hexagonal Ni13 Ti3 [P-6m2] was studied in DFT (LDA) (remark: doubtful: it includes the strain energy of another functional's geometry), where its formation energy per atom equals -0.37 eV/atom.